Simulation summary

Formula	Symmetry	Functional	out-of-plane (c-axis) ρλ product [10⁻¹⁶ Ω m²]
Ga$_{3}$Ta$_{2}$Zn	R$\bar{3}$m, No. 166	r2SCAN	21.36